Simulation summary

crystal; symmetry; system; experimental value; method; remark; result
InAs; -; (001) slab, about 14 Å thick; -; PBEsol; -; electron work function 4.67 eV
zinc-blende GaSb; F-43m; -; -; PBEsol+D3(BJ); -; average volume per atom 28.1 Å³ per atom
Mo2SSe3; P3m1; I substituting for S (site 2 of 2), 1 in 6; -; LDA; -; "calculated width of the largest electronic gap close to E_F 0.396 eV; calculated occupied-unoccupied gap 0.000 eV"
ordered MgS0.75Te0.25; No. 156; (11-20) facet, 6.2 Å film; -; PBEsol; -; conduction band minimum below the vacuum level 3.09 eV
HfGe2Si3N8; No. 8; -; -; PET-MAD-S 1.6 (machine-learned potential); -; Debye temperature from elastic constants 817.3 K
CuAgZn4In2Se8; No. 38; -; -; PBEsol; -; CBM effective mass 0.04 mₑ
Sr8GaHg7; No. 227; far pair; -; r²SCAN; -; "density of electronic states g(E) within roughly 0.4 eV on either side of the Fermi level 0.626 states/eV per atom; energy change ΔE on forming the pair from isolated defects 0.003 eV"
CoPtSi4; No. 166; (11-20) facet, 5.9 Å film; -; PBE; -; surface energy per unit area 1.37 J/m2
Sn2SSe3; P2/m; -; -; PBE+D3(BJ); -; formation enthalpy -0.40 eV/atom
rock-salt AgCl; No. 225; (001) facet, 11.2 Å film; bulk AgCl (Fm-3m): band gap = 3.2 eV (indirect); HSE06@PBE; -; calculated E_gap 2.59 eV
ordered PbZr0.5Ti0.5O3; No. 107; -; -; PBE; -; "lattice parameter a 5.623 angstrom; c lattice constant 9.206 angstrom"
Hf4ZrTi2IrSi8; Pm; Al substituting for Si (site 8 of 8), 1 in 16; -; r²SCAN; -; "lattice parameter a 6.622 angstrom; lattice parameter b 3.790 angstrom; c lattice constant 10.27 angstrom; ⟨d⟩ from the doped site to its 9 NNs 2.675 angstrom; relative change in volume per atom 0.548 %"
ZnSiN2; No. 166; (11-20) facet, 4.2 Å film; -; LDA; -; electron work function 4.65 eV
Ga2Al3InP4As2; Cm; -; -; r²SCAN; -; "hole effective mass (harmonic mean over directions) 0.266 mₑ; excess enthalpy over a mechanical mixture of Cm GaAl2P2As and Cm GaIn2P2As 4.381 meV atom⁻¹"
In5N2P3; R3m; (11-20) surface, 7.8 Å film; -; r2SCAN+D3(BJ); -; valence band maximum below the vacuum level 5.38 eV
trigonal Te; No. 152; substitutional I atom, 1 in 27; -; PBEsol; doubtful; substitutional energy 0.01 eV